{"compound": "Pt8Cu3AgGa4", "space_group": "Immm, #71", "method": "r2SCAN meta-GGA", "average distance from Ag to its 12 nearest neighbors [Å]": 2.780}
{"compound": "Pd6Ag7Hg", "space_group": "C2, #5", "method": "r2SCAN meta-GGA", "average distance from Ag to its 12 nearest neighbors [Å]": 2.855, "average distance from Hg to its 12 nearest neighbors [Å]": 2.873}
{"compound": "Sc3AgRh2Ge3", "space_group": "Amm2, #38", "method": "r2SCAN meta-GGA", "average distance from Ag to its 12 nearest neighbors [Å]": 2.918}
{"compound": "AgPd7Al", "space_group": "Imm2", "method": "r2SCAN meta-GGA", "average distance from Ag to its 12 nearest neighbors [Å]": 2.795}
{"compound": "Rh3Cu2Ag2", "space_group": "Cmcm, #63", "method": "r2SCAN meta-GGA", "average distance from Ag to its 12 nearest neighbors [Å]": 2.741}
{"compound": "Pd2Au5Ag2", "space_group": "C2/m, #12", "method": "r2SCAN meta-GGA", "average distance from Ag to its 12 nearest neighbors [Å]": 2.886}
{"compound": "PdCu2Ag6", "space_group": "Immm, #71", "method": "r2SCAN meta-GGA", "average distance from Ag to its 12 nearest neighbors [Å]": 2.819}
{"compound": "AgPd7", "space_group": "C2/m, #12", "method": "r2SCAN meta-GGA", "average distance from Ag to its 12 nearest neighbors [Å]": 2.791, "average distance from Pd to its 12 nearest neighbors [Å]": 2.780}
{"compound": "Mn4Pt2CuAg", "space_group": "C222, #21", "method": "r2SCAN meta-GGA", "remark": "not the ground state", "average distance from Ag to its 12 nearest neighbors [Å]": 2.780}
{"compound": "Pt8CuAg3Ga4", "space_group": "Immm, #71", "method": "r2SCAN meta-GGA", "average distance from Ag to its 12 nearest neighbors [Å]": 2.798}
{"compound": "PtAg5", "space_group": "C2/m", "method": "r2SCAN meta-GGA", "average distance from Ag to its 12 nearest neighbors [Å]": 2.881}
{"compound": "Nb4CoAg2", "space_group": "Cmmm, #65", "method": "r2SCAN meta-GGA", "average distance from Ag to its 12 nearest neighbors [Å]": 2.806}